1. Ga3As2Bi [I-4m2], (100) surface, 4.2 Å film: LDA (remark: doubtful: it includes the strain energy of another functional's geometry) surface energy 0.54 J/m2
2. HfNb2Zr3C3N3 [P31m], (10-10) surface, 9.5 Å film: r2SCAN (remark: doubtful: it includes the strain energy of another functional's geometry) surface energy 2.97 J/m2
3. ZrTiSi4 [Amm2], (010) surface, 7.2 Å film: PBE surface energy 1.90 J/m2
4. InGaAlAs3 [Imm2], (010) surface, 10.4 Å film: PET-MAD-S 1.6 (machine-learned potential) surface energy 0.68 J/m2
5. NiCo2Si6(001) surface [Immm], 5.6 Å film: LDA surface energy 2.03 J/m2
6. zirconium silicon selenide(100) surface [P4/nmm], 9.0 Å film: r2SCAN (remark: doubtful: it includes the strain energy of another functional's geometry) surface energy 1.66 J/m2
7. ordered Cs0.5K0.5F(110) surface [P4/mmm], 8.6 Å film: WC (remark: doubtful: it includes the strain energy of another functional's geometry) surface energy 0.09 J/m2
8. ordered Mg0.25Zn0.75O(010) surface [Cm], 8.1 Å film: SevenNet-0 (machine-learned potential) surface energy 1.01 J/m2
9. In4CuAg(100) surface [I422], 6.8 Å film: r2SCAN surface energy 0.53 J/m2
10. Ta2O5 [Cmmm], (010) surface, 13.0 Å film: SevenNet-0+D3(BJ) (machine-learned potential) surface energy 0.85 J/m2
11. Mo2W(110) surface [I4/mmm], 11.1 Å film: SevenNet-l3i5 (machine-learned potential) surface energy 2.85 J/m2
12. epsilon-dititanium nitride(001) surface, 7.6 Å film: PBE surface energy 2.67 J/m2
13. PdNa2As2(100) surface [Cmcm], 6.0 Å film: PET-MAD-S 1.6+D3(BJ) (machine-learned potential) surface energy 0.43 J/m2
14. CdMg5O6(100) surface [C2/m], 13.9 Å film: PBE surface energy 2.17 J/m2
15. D023 ZrAl3 [I4/mmm], (100) surface, 4.0 Å film: r2SCAN+D3(BJ) surface energy 2.03 J/m2
16. A-type yttrium sesquioxide(0001) surface [P-3m1], 5.8 Å film: LDA (remark: doubtful: it includes the strain energy of another functional's geometry) surface energy 1.12 J/m2 [expt.: Y2O3 (cubic, Ia-3): mean surface energy = 1.66 J/m² (surface enthalpy)]
17. Ti2N2O [Cmc21], (110) surface, 20.8 Å film: MACE-MPA-0 (machine-learned potential) (remark: doubtful: the cells may differ in a second way, such as a distortion that only some of them made, so their differences needn't come from the stated change) surface energy -0.08 J/m2
18. α-lithium aluminium oxide(11-20) surface, 5.6 Å film: rigid-ion Morse (force field) surface energy 2.58 J/m2
19. chalcopyrite AgGaS2 [I-42d], (110) surface, 6.1 Å film: PET-MAD-S 1.6 (machine-learned potential) surface energy 0.48 J/m2
20. Hg2AsI(11-20) surface [R3m], 9.0 Å film: MACE-MPA-0 (machine-learned potential) surface energy 0.04 J/m2
21. In3As2Sb(11-20) surface [P3m1], 4.4 Å film: SevenNet-l3i5+D3(BJ) (machine-learned potential) surface energy 0.49 J/m2
22. PbScY(100) surface [I4/mmm], 9.0 Å film: rev-vdW-DF2 (remark: doubtful: it includes the strain energy of another functional's geometry) surface energy 1.29 J/m2
23. NiCoRu(11-20) surface [P3m1], 5.2 Å film: PBEsol (remark: doubtful: it includes the strain energy of another functional's geometry) surface energy 2.77 J/m2
24. Al3PAs2(100) surface [I-4m2], 5.9 Å film: LDA surface energy 1.01 J/m2